Within r2SCAN meta-GGA, neutral aluminum on the magnesium site (AlMg) in tetragonal MgAl₂ in I4/mmm (27-atom supercell) is found to have an average outward breathing displacement of the defect's nearest neighbours of -0.032 Å and a maximum host-atom displacement of 0.038 Å. A neutral vacant nitrogen site (VN) (site 1 of 2) in β-Si₃N₄ (28-atom supercell) was studied in DFT (PBE), where its average outward breathing displacement of the defect's nearest neighbours equals -0.068 Å and its maximum host-atom displacement equals 0.096 Å. Neutral silicon on the germanium site (SiGe) (site 4 of 10) in monoclinic Ge₅Si₃ in Cm (32-atom supercell) was studied in DFT (PBE), where its average outward breathing displacement of the defect's nearest neighbours equals -0.038 Å and its maximum host-atom displacement equals 0.047 Å. A neutral Te-on-S antisite (site 2 of 2) in Pb4S2SeTe in R3m (32-atom cell) was studied in DFT (PBE), where its average outward breathing displacement of the defect's nearest neighbours equals 0.142 Å and its maximum host-atom displacement equals 0.179 Å.